Simulation summary

## H diffusion along the Cu(111)/N-terminated WC-type TaN(0001) coincidence interface, 4:3 heterointerface supercell, azimuthal angle 30°, misfit strain of -0.6% and -0.6% accommodated in TaN
DFT-PBEsol results
remark: the same calculation in r2SCAN missed its lab check; an idealized interface
interstitial H migration energy along [-101]: 0.39 eV
interstitial H migration energy along [1-21]: 0.39 eV